Calculated properties

slab of Si(111) whose top-layer atoms are each capped with one H, etch step (*Si)GeH2(OH) + H2O(g) → *SiH + GeH2(OH)2(g) (H2O breaking the last Ge-Si back bond), 1.15 nm² cell; HSE06-D3(BJ)//r2SCAN+rVV10 (remark: r2SCAN+rVV10 missed its lab check on barriers; the reference surface relaxed to a lower form); reaction barrier measured from the adsorbed initial state: 1.79 eV; ΔETS vs. isolated reactants: 1.45 eV; backward barrier from the surface-bound products: 1.36 eV
beta-Si3N4 (0001) with 6.0 OH and 6.0 NH groups per nm², reaction N-H* + butanal → N-(butanal·H)*, 1.50 nm² cell; ωB97M-V//r2SCAN+rVV10 (remark: r2SCAN+rVV10 missed its lab check on barriers; a lower path may exist; the slab has a lower form); energy barrier with respect to the adsorbed state: 2.45 eV; saddle-point energy relative to the isolated reactants: 1.66 eV
amorphous Al2O3 bearing 7.2 fluorine atoms per square nanometer, reaction MoOCl4 → MoOCl3* + Cl*, 1.11 nm² cell; HSE06-D3(BJ)//r2SCAN+rVV10 (remark: r2SCAN+rVV10 missed its lab check on barriers; includes a rearrangement of the surface; one patch of a glass that a learned potential made; the slab has a lower form); energy barrier with respect to the adsorbed state: 0.41 eV
amorphous SiO2 with a surface OH concentration of 4.1 × 10¹⁴ cm⁻², etch step (*O)3Si(OH) + HF(g) + NH3(g) → (*O)2SiF(OH) + *OH + NH3(g) (HF breaking the Si-O back bond, with NH3 as the proton's relay), at a site where one Si atom starts bonded to O at 1.60, O at 1.63, O at 1.64, O at 1.64 Å, 1.45 nm² cell; rev-vdW-DF2//r2SCAN+rVV10 (remark: r2SCAN+rVV10 missed its lab check on barriers; a higher saddle may lie on the way; one patch of a glass that a learned potential made; one site of one small amorphous model; the saddle covers only a later part of the step; the surface is metastable, as it has a lower form); reaction barrier with respect to the adsorbed reactant: 0.89 eV; ΔETS (relative to the separated reactants): -0.92 eV
Ge(100)-(2×1), with one H on each dimer atom, reaction Ge-H* + SiH3(NiPr2) → Ge-SiH3* + HNiPr2 (ligand exchange on a hydrogen-ended surface), 1.28 nm² cell; RPBE//r2SCAN+rVV10 (remark: not checked against measurements); activation energy with respect to the adsorbed reactant: 0.68 eV; energy of the transition state above the separated reactants: 1.02 eV; backward barrier from the adsorbed products: 0.69 eV; Ea,overall incl. desorption (largest energy increase from any state to a later one): 1.07 eV
clean Cu(111) surface, reaction Ru(EtCp)(dmpd) → Ru(dmpd)* + EtCp* (Ru(EtCp)(dmpd) = (2,4-dimethylpentadienyl)(ethylcyclopentadienyl)ruthenium), 0.88 nm² cell; r2SCAN+rVV10 (remark: this method missed its lab check on barriers; crowded by its periodic images; the saddle covers only part of the step); energy barrier with respect to the adsorbed state: 1.18 eV; saddle-point energy relative to the isolated reactants: 0.02 eV
a-HfO2 with an OH site density of 6.7 sites/nm², reaction O-H* + Hf(OtBu)4 → O-Hf(OtBu)3* + tBuOH (Hf(OtBu)4 = tetrakis(tert-butoxo)hafnium) at a full inhibitor layer of acetic acid (bound by AcOH + OH* → C2H3O2* + H2O; 6.7 per nm²), less one molecule per cell,, 1.19 nm² cell; rev-vdW-DF2//r2SCAN+rVV10 (remark: not checked against measurements; a higher saddle may lie on the way; a surface atom is drawn up, over an unknown barrier; an unconfirmed saddle; crowded by its periodic images; one patch of a glass that a learned potential made); energy barrier with respect to the adsorbed state: 1.33 eV
bare TiN(100) surface, reaction Mo(NtBu)2(NMe2)2 → Mo(NtBu)2(NMe2)* + NMe2* (Mo(NtBu)2(NMe2)2 = bis(tert-butylimido)bis(dimethylamido)molybdenum) at a full inhibitor layer of aniline (bound by aniline → C6H6N* + ½ H2; 4.5 per nm²), 1.78 nm² cell; optB88-vdW//r2SCAN+rVV10 (remark: not checked against measurements; from a constrained structure, not a true saddle; its electronic state is in doubt); energy barrier with respect to the adsorbed state: 5.52 eV
bare W(110), reaction EtI → C2H4* + I* + H* (in which further bonds part too; EtI = iodoethane), 1.13 nm² cell; rev-vdW-DF2//r2SCAN+rVV10 (remark: r2SCAN+rVV10 missed its lab check on barriers; a structure isn't fully relaxed); energy barrier with respect to the adsorbed state: 0.19 eV; saddle-point energy relative to the isolated reactants: -1.14 eV
otherwise clean 2×1-reconstructed Si0.5Ge0.5(001), reaction H* + H* → H2(g) (recombinative desorption) at neighbouring atoms of two dimers in one row (Si-H and Si-H), 2.46 nm² cell; rev-vdW-DF2//r2SCAN+rVV10 (remark: r2SCAN+rVV10 missed its lab check on barriers; one random arrangement of the alloy); activation energy: 1.78 eV; backward barrier from the adsorbed products: 0.28 eV
otherwise H-passivated Si(001)-2×1 surface, reaction Ge2H6(g) → GeH3* + GeH3* (dissociative adsorption; GeH3 goes to the Si atom and GeH3 to the Sb atom) at the two atoms of one dimer (bare Si and bare Sb), 2.36 nm² cell; HSE06-D3(BJ)//r2SCAN+rVV10 with a ωB97M-V cluster correction (remark: r2SCAN+rVV10 missed its lab check on barriers; a lower path may exist; other bonds change too; the surface rearranged as it relaxed); activation barrier relative to the start of the reaction pathway: 0.69 eV; energy of the transition state above the separated reactants: 0.23 eV; reverse activation barrier Ea(rev): 0.68 eV; overall kinetic barrier (largest cumulative energy climb between any state and a later one): 0.69 eV
4H-SiC(0001):H (1 H per top Si), etch step (*C)3SiH + H2O(g) + H2O(g) → (*C)3Si(OH) + H2(g) + H2O(g) (H2O replacing H, with a second H2O as the proton's relay), 0.98 nm² cell; RPBE//r2SCAN+rVV10 (remark: r2SCAN+rVV10 missed its lab check on barriers; on the hexagonally stacked one of this polytype's two terraces); reaction barrier measured from the adsorbed initial state: 1.85 eV; ΔETS vs. isolated reactants: 1.75 eV; backward barrier from the surface-bound products: 2.42 eV
bare ZrN(100) surface, etch step SF6(g) → 2 F (each on 1 Zr) + SF4 (on 1 Zr), where the SF4 is held only through its F, with no bond from its S to the surface (SF6 breaking its S-F bond), 1.36 nm² cell; r2SCAN+rVV10 (remark: not checked against measurements; no saddle was found); Ea from the initial state of the path: 0.00 eV
Ru(0001)-(2×2)-O (0.25 ML, hcp sites), reaction H2 → H* + H* (with one H going to the surface's O), 1.01 nm² cell; optB88-vdW//r2SCAN+rVV10 (remark: r2SCAN+rVV10 missed its lab check on barriers); energy barrier with respect to the adsorbed state: 1.21 eV; saddle-point energy relative to the isolated reactants: 0.75 eV
amorphous Si2N2O with 1.7 × 10¹⁴ NH2/cm², 3.4 × 10¹⁴ OH/cm² and 3.4 × 10¹⁴ NH/cm², etch step (*O)SiF3 + HF(g) → *OH + SiF4(g) (HF breaking the last Si-O back bond; once the site has reacted with 2 HF; the site also has a dative bond to *NH2), at the Si that starts bonded to F at 1.64, F at 1.64, F at 1.67, N at 1.75 and O at 1.77 Å, whose 1.77 Å bond breaks, 1.18 nm² cell; rev-vdW-DF2//r2SCAN+rVV10 (remark: r2SCAN+rVV10 missed its lab check on barriers; a higher saddle may lie on the way; its edge-sharing tetrahedra may be unusually reactive; one patch of a glass that a learned potential made; one site of one small amorphous model; the reference surface relaxed to a lower form; the saddle covers only a later part of the step; the surface is metastable, as it has a lower form); reaction barrier measured from the adsorbed initial state: 1.73 eV; ΔETS vs. isolated reactants: 1.05 eV